Computed values

* AgCuCdSiTe4 [I-4], -0.8% biaxial strain in the (001) plane: DFT-LDA V/N 28.0 Å³ per atom
* NbCu2 [Immm]: r2SCAN meta-GGA V/N 13.7 Å³ per atom
* ScCo2C [P6_222], +1.2% uniaxial strain along [1-100]: r2SCAN meta-GGA V/N 11.3 Å³ per atom
* Ba2FePtO6 [Fm-3m]: SevenNet-0 (machine-learned potential) V/N 13.5 Å³ per atom